Simulation summary

crystal	space group	theory	mean electron mass [m_e]
MgAl2S4	Fd-3m	r2SCAN	0.41
LiTlPb₂Br₆	#146	r²SCAN+rVV10	1.10
Zn₂CrTa₂O₈	#15	r²SCAN+U	4.20
Ca₆GaN₅	#193	r2SCAN	0.40